ZnRh4Ge2 [P4/mmm]; GGA-PBEsol; formation enthalpy: -0.50 eV per atom
TiIr3 [P63/mmc]; HSE; computed E_gap: 0.00 eV
PbSi2CGe2 [Cm]; GAM; density of states within about 0.4 eV of the Fermi energy: 0.061 states/eV per atom
BiKO2 [C2/c], biaxially strained by +3% in the (010) plane, cell otherwise fixed; GGA-PBEsol (remark: without LO-TO splitting); maximum zone-center phonon frequency (no LO-TO splitting): 511 cm^-1
wurtzite ZnS [P63mc], +1.5% shear deformation between [0001] and [11-20]; PBEsol on HSE06 bands+SOC; isotropic average of the electron mobility at T = 300 K: 439.0 cm² V⁻¹ s⁻¹; Tr(μ_h)/3 at T = 300 K: 38.86 cm² V⁻¹ s⁻¹; vs observed: unstrained ZnS (cubic, F-43m): electron mobility 165 cm²/(V s) (300 K); unstrained ZnS (phase not stated): hole mobility 10 cm²/(V s) (300 K, high purity)
YRb2KI6 [R-3]; PBEsol+D3(BJ)-ATM (remark: doubtful: it relaxed to a cell whose proportions differ from the given one's by over 8%); orientationally averaged effective hole mass (harmonic average): 0.758 m0; stiffness matrix element C11: 24.53 GPa; stiffness matrix element C12: 14.58 GPa; stiffness matrix element C13: 8.42 GPa; stiffness matrix element C33: 11.26 GPa; stiffness matrix element C44: 1.07 GPa
IrAuO2 [P63/mmc]; SevenNet-l3i5 (machine-learned potential); frequency of the lowest Γ-point optical mode (negative values denote imaginary frequencies): 35.62 cm^-1
4H-SiC [P63mc], at 5 GPa; HSE; computed minimum vertical band gap: 4.421 eV; vs observed: SiC (cubic, F-43m) at ambient pressure: smallest direct gap 6.0 eV (300 K)
AlK3P2 [Ibam], +2.4% (001) biaxial strain; DSH; computed E_gap: 1.85 eV
PdTaNbS4Se2 [Cm]; r2SCAN+D3(BJ); density of states within about 0.4 eV of the Fermi energy: 0.152 states/eV per atom; frequency of the highest optical mode at Γ in the computed cell: 381.7 cm^-1; mixing enthalpy with respect to C2/m PdTa2S4Se2 and C2/m PdNb2S4Se2: -0.124 meV/atom
AgNa3I3Br [Pm-3m]; GGA-PBEsol; average electron effective mass: 0.21 m0
ZnCdS2 [P4/mmm]; r²SCAN; crystallographic density D_x: 5.444 g/cc; mean NN distance: 2.641 Å; avg. distance from Cd to its 6 NNs: 2.642 Å; avg. distance from Zn to its 6 NNs: 2.642 Å